First-principles data

monoclinic Ba2CaMgN8 in C2, monoclinic by r2SCAN (remark: doubtful: the cell and its end members may not have kept one structure) → ΔH_mix relative to BaCaN4 (C2) and BaMgN4 (C2) 33.27 meV/atom